1. glassy InGaZnO$_4$, O atom (neighbours In at 2.05 Å (which has 6 O), In at 2.12 Å (5 O), In at 2.13 Å (6 O)), quenched sample no. 6, free of defects, convolved with a 1 eV broadening function, energies calibrated on the observed peak of ZnO: r2SCAN with half a core hole (remark: not checked against measurements; a learned potential made the glass) maximum cross-section σ$_{max}$ of the 1st of 3 O K-edge absorption peaks 1.16 Mb, σ$_{abs}$ at O K-edge peak 2 of 3 0.94 Mb, O K-edge absorption cross section at the 3rd of 3 peaks 0.44 Mb